Simulation summary

Q: What does r2SCAN+rVV10 give for potassium selenide (K$_3$Se$_5$) (P1, No. 1)?
A: The magnetic moment is 0.0 μB/atom.

Q: What does DFT (r2SCAN) give for SmPtGa$_3$ intermetallic (I-4m2, No. 119) (remark: 4f moments left out)?
A: The magnetic moment is 0.0 μB/atom.

Task: estimate the DFT (r2SCAN) result for Al3 Cu1 P2 Se2 (P-4m2, No. 115).
Answer: magnetic moment 0.0 μB/atom

Q: What does DFT (r2SCAN) give for titanium tantalum silicide (TiTaSi) (P-62m, No. 189)?
A: The magnetic moment is 0.0 μB/atom.

Q: What does DFT (r2SCAN) give for Mn$_{17}$Fe$_{12}$ intermetallic (I-43m, No. 217)?
A: The magnetic moment is 0.2 μB/atom.

Q: What does r2SCAN+rVV10 give for Dy1 Sb1 Se1 Te2 (R-3m, No. 166) (remark: 4f moments left out)?
A: The magnetic moment is 0.0 μB/atom.

Q: What does r2SCAN+rVV10 give for silver mercury gallium sulfide (AgHg$_2$GaS$_4$) (I-42m, No. 121)?
A: The magnetic moment is 0.0 μB/atom.

Q: What does DFT (r2SCAN) give for BaCaSn$_2$ intermetallic (Pmmn, No. 59)?
A: The magnetic moment is 0.0 μB/atom.

Task: estimate the DFT (r2SCAN) result for Ca$_8$Y intermetallic (I4/mmm, No. 139).
Answer: magnetic moment 0.0 μB/atom

Q: What does r2SCAN+rVV10 give for copper scandium tin sulfide (CuScSnS$_3$) (Pnma, No. 62)?
A: The magnetic moment is 0.0 μB/atom.

Q: What does r2SCAN+rVV10 give for La2Te2S (Pnma)?
A: The magnetic moment is 0.0 μB/atom.

Q: What does DFT (r2SCAN) give for Zr3S4 (Cmmm)?
A: The magnetic moment is 0.0 μB/atom.

Q: What does r2SCAN+rVV10 give for As1 Ge1 Te3 (R-3, No. 148)?
A: The magnetic moment is 0.0 μB/atom.

Task: estimate the r2SCAN+rVV10 result for As1 Bi1 Cd2 O6 (Cmc2$_1$, No. 36).
Answer: magnetic moment 0.0 μB/atom

Task: estimate the DFT (r2SCAN) result for ZrIr2In7 (I4/mmm).
Answer: magnetic moment 0.0 μB/atom

Task: estimate the DFT (r2SCAN) result for lithium vanadium oxide (LiVO$_3$) (P-1, No. 2).
Answer: magnetic moment 0.0 μB/atom

Q: What does r2SCAN+rVV10 give for Ag$_6$AuSn intermetallic (Pmm2, No. 25)?
A: The magnetic moment is 0.0 μB/atom.

Q: What does PBE0 give for CdTi8Sn7F48 (Fm-3m)?
A: The magnetic moment is 0.0 μB/atom.

Task: estimate the DFT (r2SCAN) result for La2Rh7 (R-3m).
Answer: magnetic moment 0.0 μB/atom

Q: What does hybrid DFT (HSE06) give for chalcopyrite CuAlS2 (I-42d)?
A: The magnetic moment is 0.0 μB/atom.

Task: estimate the r2SCAN+rVV10 result for CdIn4Sb4S (Cm).
Answer: magnetic moment 0.0 μB/atom

Task: estimate the HSE06+D3 result for silver magnesium gallium telluride (AgMgGaTe$_3$) (C222$_1$, No. 20).
Answer: magnetic moment 0.0 μB/atom

Task: estimate the DFT (r2SCAN) result for CdZnTe2 (I-42d).
Answer: magnetic moment 0.0 μB/atom

Q: What does r2SCAN+U give for barium yttrium cobalt oxide (Ba$_2$YCoO$_5$) (P2$_1$/c, No. 14)?
A: The magnetic moment is 0.0 μB/atom.

Q: What does DFT (r2SCAN) give for Pr$_2$Mn$_4$Co$_{13}$ intermetallic (R3m, No. 160) (remark: 4f moments left out)?
A: The magnetic moment is 1.8 μB/atom.
Experiment gives Pr2Mn4Co13 (R-3m) a saturation moment per atom of 1 μB (293 K).

Task: estimate the DFT (r2SCAN) result for Fe$_6$Ga$_2$Al intermetallic (Cm, No. 8).
Answer: magnetic moment 1.7 μB/atom

Task: estimate the DFT (r2SCAN) result for scandium tin carbide (Sc$_4$Sn$_2$C) (I4/mmm, No. 139).
Answer: magnetic moment 0.0 μB/atom

Q: What does DFT (r2SCAN) give for Ba8SrAu4TaO16 (P1) (remark: the magnetic order is undecided)?
A: The magnetic moment is 0.0 μB/atom.

Q: What does r2SCAN+rVV10 give for lanthanum bismuth oxide (La$_3$BiO) (Pm-3m, No. 221)?
A: The magnetic moment is 0.0 μB/atom.

Q: What does r2SCAN+rVV10 give for neodymium aluminum germanide (Nd$_2$Al$_3$Ge) (Pmm2, No. 25) (remark: 4f moments left out)?
A: The magnetic moment is 0.0 μB/atom.

Task: estimate the r2SCAN+rVV10 result for Cu1 Ga1 Se4 Si1 (I-4, No. 82).
Answer: magnetic moment 0.0 μB/atom

Q: What does r2SCAN+rVV10 give for Mn$_2$Rh intermetallic (I4/mmm, No. 139)?
A: The magnetic moment is 0.0 μB/atom.